Computed values

HfMgTi2Sb2 [I4mm]; SevenNet-0 (machine-learned potential); lowest zone-centre optic mode frequency (negative when imaginary) 54.89 1/cm
BaMgPH [P4/nmm]; DFT-PBEsol; lowest zone-centre optic mode frequency (negative when imaginary) 80.94 1/cm; ⟨ε∞⟩ 7.092; direction-averaged n(0) 2.663